{"formula": "WMo2", "sg": "P-3m1", "case": "-2.4% uniaxial strain along [0001]", "xc": "LDA", "density of states within about 0.2 eV of the Fermi energy [states/eV per atom]": 0.546, "mean Fermi speed [10⁵ m/s]": 7.660}
{"formula": "Cr2NF2Cl", "sg": "Pmmm", "xc": "GGA-PBEsol", "formation energy per atom [eV atom⁻¹]": -1.40}
{"formula": "CoSn", "sg": "Pm-3m", "xc": "LDA", "incompressibility [GPa]": 163}
{"formula": "MgHg3S4", "sg": "Pm", "xc": "GGA-PBEsol", "remark": "doubtful: the gap is so narrow that the bands may be inverted", "electron band mass [m_0]": 0.04}
{"formula": "Co2PtNi2", "sg": "R3m", "case": "+1.2% biaxial strain in the (11-20) plane", "xc": "GGA-PBEsol", "relative change in the (11-20) interplanar spacing [%]": -0.734}
{"formula": "YCrO3", "sg": "Pnma", "case": "spins alternating (001) planes", "xc": "AM05", "remark": "doubtful: it includes the strain energy of another functional's geometry", "ΔE vs. ferromagnetic start [meV per Cr atom]": -35.40}
{"formula": "HfSnSeS3", "case": "ultrathin sheet, +0.8% uniaxial strain in its plane, at right angles to a shortest lattice vector", "xc": "GGA-PBE", "remark": "doubtful: the gap is so narrow that the bands may be inverted", "hole conductivity effective mass (directional harmonic mean) [m_0]": 0.375}
{"formula": "ordered Si0.5Ge0.5", "sg": "P-6m2", "case": "-1.5% biaxial strain in the (10-10) plane", "xc": "HSE06", "calculated smallest direct gap [eV]": 0.856}
{"formula": "ZrNbHf2Si4", "sg": "Pmmm", "xc": "PET-OMat-S (machine-learned potential)", "remark": "without LO-TO splitting", "top zone-centre optical mode [1/cm]": 359}
{"formula": "LiRhO2", "sg": "R-3m", "case": "on the lattice of LiCoO2", "xc": "MACE-MPA-0 (machine-learned potential)", "shear modulus (VRH average) [GPa]": 69.67, "modulus of elasticity (Hill average) [GPa]": 190.5, "C11 [GPa]": 312.5, "C12 [GPa]": 183.9, "C13 [GPa]": 209.5, "C33 [GPa]": 327.8}
{"formula": "ordered SnGe0.5Si1.5N4", "sg": "Pm", "case": "-3.6% uniaxial strain along [001]", "xc": "PBE+D3", "hole conductivity effective mass (directional harmonic mean) [m_0]": 1.551}
{"formula": "WGe2", "sg": "I4/mmm", "case": "at 3 GPa", "xc": "GGA-PBEsol", "mean atomic volume [Å³ per atom]": 14.7}